Simulation summary

A (31-1) slab of Ni5Pt2 (C2/m, no. 12) (top layer Ni5Pt2, then Ni5Pt2) was studied in r²SCAN, where its surface energy σ equals 1.88 J/m². Within r2SCAN+rVV10, GdI3 (R-3) is found to have an electron affinity EEA of the free-standing monolayer of 4.16 eV, a layer thickness between outermost atomic planes of 3.54 Å, a relaxation strain of the exfoliated layer of 0.5 %, a layer-to-layer distance in the crystal of 6.95 Å and a shortest interlayer contact distance d_min of 4.23 Å. Within r2SCAN with HSE06 band edges, interstitial Sr in perovskite HfS3Sr (under the most favorable growth conditions for the defect) (remark: further charges may be stable) is found to have a defect formation energy at mid-gap of 1.28 eV. A Se-for-As substitution in As4Cu6S12Zn3 (R3, no. 146) (site 9b, x/a = 0.16, y/b = 0.12, z/c = 1.0) was studied in r2SCAN with HSE06 band edges (remark: further charges may be stable), where its (0/+1) level relative to the valence band maximum equals 0.36 eV, its donor ionization energy (0/+1) equals 1.27 eV, its acceptor ionization energy (−1/0) equals 0.76 eV, its (−1/0) level's depth below the conduction band minimum equals 0.88 eV, its (−3/−1) level relative to the valence band maximum equals 1.34 eV and its (−3/−1) level's depth below the conduction band minimum equals 0.29 eV. Within r²SCAN, a random alloy of Mg0.625Zn0.375SiN2 (Pna2_1, no. 33) is found to have a formation energy from the elements of -1.22 eV per atom. A (131) slab of Ca6SSe5 (C2/m, no. 12) (top layer Ca6SSe5, then Ca6SSe5, from the bulk band edges) was studied in HSE, where its EA equals 2.20 eV. The H interstitial in Al2InP3 (Cc, no. 9) was studied in HSE, where its (−1/+1) level relative to the valence band maximum equals 1.38 eV and its (−1/+1) level's depth below the conduction band minimum equals 0.94 eV. Within r2SCAN with HSE06 band edges, a Si vacancy in c-Si (under the most favorable growth conditions for the defect) (remark: In silicon so small a cell misses the pairing of the vacancy's bonds, so +1 comes out stable, which it isn't, and in r2SCAN the levels were 0.4 eV off) is found to have a ΔEf(q = +2) with the Fermi energy at the VBM of 3.71 eV, a ΔEf(q = +1) with the Fermi energy at the VBM of 3.60 eV, a ΔEf(q = 0) with the Fermi energy at the VBM of 4.10 eV, a ΔEf(q = -1) with the Fermi energy at the VBM of 4.86 eV, a ΔEf(q = -2) with the Fermi energy at the VBM of 6.05 eV and a ΔEf(q = -3) with the Fermi energy at the VBM of 7.60 eV.